DFT results

elementary step SiBr4* → SiBr3* + Br* on the Si-terminated (110) surface of Mo3Si at a preadsorbed Si coverage of 11.8 nm⁻², slab area 1.35 × 10⁻¹⁴ cm² per cell; harmonic transition-state theory on RPBE//rev-vdW-DF2 (remark: the saddle is mainly another motion than the bond's breaking; the reactant is unbound in this method, so this means little); log10 of the forward rate constant in s⁻¹ (200 °C): 7.6; log10 of the forward rate constant in s⁻¹ (300 °C): 8.5; log10 of the forward rate constant in s⁻¹ (400 °C): 9.1
amorphous In-Ga-Zn oxide (In:Ga:Zn = 1:4:1), Ga atom (with a share of the trapped electrons; neighbours O at 1.89, 1.91 and 1.98 Å; nearest metal Ga at 2.52 Å; 1.63 Å from the defect) at an O vacancy (charge 0; the missing O was bonded to 2 Ga and 1 Zn; nearest metals Ga at 1.5 Å, Ga at 1.6 Å, Zn at 2.7 Å, Ga at 3.0 Å and Ga at 3.5 Å); HSE06 on r2SCAN geometries (remark: such values missed their lab check; a learned potential made the glass); quadrupole coupling C_Q of ⁷¹Ga: -25.0 MHz; field-gradient asymmetry η: 0.60